Calculations on MnFePdNi5 (P4/mmm) with DFT (PBEsol) yield a net magnetization of 1.20 μ_B/atom.